Simulation summary

compound; symmetry; case; method; result
FeGa5; I4/mcm; In substituting for Ga (2-fold site), 1 in 20; PBEsol+DMFT; "largest local d moment surviving at long times in the paramagnet 0.729 μB; max. d-shell μ_inst 1.820 μB"
Ag1 Ti2(101) slab; I4/mmm, no. 139; slab thickness = 11.3 Å; LDA; vacuum work function 3.25 eV
Ag1 La2 Mg4 Rh1; Amm2, no. 38; point defect V_La⁰ (17-fold site), 32 atoms per supercell; HISS; mean density of states in a window of roughly ±0.4 eV centred on EF 0.523 states/eV per atom
ordered Mg₀.₂₅Cd₀.₂₅Zn₀.₅O; I-4, no. 82; point defect V_Mg⁰, 32 atoms per supercell; r2SCAN; calculated E_gap (HOMO-LUMO) 0.187 eV
Ag1 Ni2 Zr2(101) slab; P4/mbm, no. 127; slab thickness = 8.9 Å; r2SCAN; vacuum work function 3.49 eV
L10 NiPt; P4/mmm, no. 123; point defect Ir_Pt, 1 in every 16 substituted; PBEsol; energy of substitution 0.42 eV
Nb8 Ru1; -; (101)-oriented slab, ≈9-Å-thick layer, film plane {310} in the underlying cubic frame, outermost Nb exchanged for Hf; r2SCAN; vacuum work function 3.42 eV
Y5Ge3O; P63/mcm; Sc substituting for Y (8-fold site), 1 in 20; PET-OMAD-S (machine-learned potential); energy of substitution -0.08 eV
InGa2Al5As8; Cm; Zn substituting for Al (site 1 of 5), 1 in 10; r2SCAN+D3(BJ)-ATM; energy of substitution 1.28 eV
Ni2 V3(001) slab; I4/mmm, no. 139; slab thickness = 9.5 Å; PBEsol; mean density of states in a window of roughly ±0.2 eV centred on EF 1.306 states/eV per atom
O1 Sc1 Ti1(110) slab; P4/nmm, no. 129; slab thickness = 6.6 Å; r2SCAN; surface energy 1.52 J m-2
Rh4 Ti3 V1; I4/mmm, no. 139; -; MACE-MPA-0 (machine-learned potential); formation enthalpy -0.63 eV per atom